DFT results

Q: What does r²SCAN give for Sn3GeO4 (space group P21) (-1% biaxial strain in the (010) plane)?
A: The m_e* is 0.36 m₀.

Task: estimate the r²SCAN result for Cd4Al6O12S (space group I-43m).
Answer: m_e* 0.39 m₀

Q: What does GGA-PBEsol give for Mg3CdZn2O6 (space group Cm) (-3% uniaxial strain along [010]) (remark: doubtful: the differences between the cells may be largely numerical noise or rounding)?
A: The m_e* is 0.25 m₀.

Task: estimate the optB86b-vdW result for SnTi2Pb3O9 (space group #8) (remark: doubtful).
Answer: m_e* 1.43 m₀

Task: estimate the GGA-PBEsol result for MgCdZnO3 (space group P3m1).
Answer: m_e* 0.20 m₀

Q: What does GGA-PBEsol give for ordered Na2S0.5Se0.5 (space group #123) ((001) plane strained biaxially by +1%)?
A: The m_e* is 0.25 m₀.

Q: What does r²SCAN give for zinc blende gallium(III) antimonide (space group #216)?
A: The m_e* is 0.02 m₀.
Experiment gives it an electron mass of 0.042 m_e (averaged).

Task: estimate the LDA result for Ga2AlPSb2 (space group Imm2) (remark: doubtful: the gap is so narrow that the bands may be inverted).
Answer: m_e* 0.05 m₀

Task: estimate the r²SCAN result for rhombohedral tetraaluminium tricarbide ((0001) plane strained biaxially by -1.5%).
Answer: m_e* 0.35 m₀

Task: estimate the r²SCAN result for Ga4PAs2Sb (space group #25) (remark: doubtful).
Answer: m_e* 0.06 m₀

Task: estimate the GGA-PBEsol result for Pb2ZrSnO6 (space group P4mm).
Answer: m_e* 0.34 m₀

Q: What does LDA give for SnTi3O8 (space group #12) ((001) plane strained biaxially by +1.2%)?
A: The m_e* is 0.71 m₀.

Task: estimate the GGA-PBEsol result for Nb2LiNaO6 (space group #146) (uniaxial ε_[0001] = -2.4%, ε_⊥ = 0).
Answer: m_e* 1.27 m₀

Q: What does GGA-PBE give for ordered Sn0.5Ge0.5O2 (space group #14)?
A: The m_e* is 0.18 m₀.

Task: estimate the LAK result for a sheet of SiP (-1% biaxial strain in its plane) (remark: doubtful).
Answer: m_e* 0.53 m₀

Task: estimate the LDA result for ZrHfS2Se2 (space group #156) ((0001) biaxial strain, ε_∥ = +2.4%, ε_⊥ = 0).
Answer: m_e* 0.57 m₀